Formula	Symmetry	System	Functional	Remark	Result	experimental value
wurtzite AlN	P63mc	-	PBE	-	lattice parameter a 3.136 Å; cell parameter along the c axis 5.028 Å; mass density 3.179 g/cm³; avg. NN distance r_NN 1.906 Å; shortest N–X distance (X in the first shell) 1.906 Å; maximum first-shell bond length around nitrogen 1.918 Å	a = 3.112 Å (wurtzite, 300 K), density 3.26 g/cm³ (wurtzite, 300 K)
orthorhombic ZrSn₂GeO₈	No. 25	-	AM05	-	calculated band gap 0.86 eV	-
Ge2SnTiO6	P4/mmm	-	PBEsol	-	harmonic average of the effective mass of holes over crystal directions 1.328 m_e	-
Ti2Hf3Nb2C7	Imm2	-	PBEsol	-	volume per atom 11.2 Å³ per atom	-
trigonal MnFe₅	No. 164	-	MACE-MPA-0 (machine-learned potential)	-	C44 54.59 GPa; Poisson's ratio (Hill) 0.100; longitudinal wave velocity of the polycrystalline aggregate 4.123 km s⁻¹; transverse acoustic velocity v_T in polycrystalline form 2.749 km s⁻¹; Debye temperature Θ_D from the average sound velocity 406.0 K	-
tetragonal CdCuPb₂O₄	No. 123	at 1.5 gigapascals	LDA	-	calculated band gap 0.00 eV	-
CoVS2Br2	-	sheet	RPBE	-	calculated band gap 0.00 eV	-
InAl2NP2	P3m1	on the lattice of GaAl2NP2	PBE0	doubtful: the run may have ended in a false, metastable or unconverged electronic or spin state	calculated lowest direct bandgap 0.364 eV	-